Calculated properties

[PBEsol] AsBa2, (100) surface slab, around 10 angstroms thick, outermost barium swapped out for calcium: E_vac − EF = 2.08 eV
[r2SCAN] Cu2Mg3Rh(10-10) in P-3m1, No. 164, slab thickness = 11.4 Å: computed Eg = 0.00 eV
[r2SCAN] BBe2F2KO3 in R32, No. 155, Ba dopant on a K site, 1-in-4 replacement: ΔE_sub = 1.05 eV
[PBEsol] Al3NbRh2(1 1 0) in P4/mmm, No. 123, slab thickness = 4.2 Å: density of states N(E) averaged over approximately EF ± 0.2 eV = 0.440 states/eV per atom